Simulation summary

## orthorhombic LuSbO4 [#18]
PBE results
lowest optical phonon at the zone centre (negative if imaginary): 95.87 cm⁻¹

## CdCl2 [R-3m], -1.5% uniaxial strain along [1-100]
LDA results
lowest optical phonon at the zone centre (negative if imaginary): 142.9 cm⁻¹

## hexagonal ZrSiO4 [#187]
r2SCAN results
electron effective mass: 0.67 m_e

## In2GaAl5N8 [P3m1], +1.6% biaxial strain in the (0001) plane
PBE results
lattice constant a: 3.293 Å
lattice constant c: 21.01 Å
density: 4.598 g/cm³
mean distance to the nearest neighbour: 1.940 Å
shortest distance from Ga to its first shell of neighbours: 1.955 Å
longest distance from Ga to its first shell of neighbours: 2.001 Å